Simulation summary

Pd$_2$ZnBiO$_6$ (#66) was studied in r2SCAN+rVV10, where its volume equals 11.9 Å^3/atom.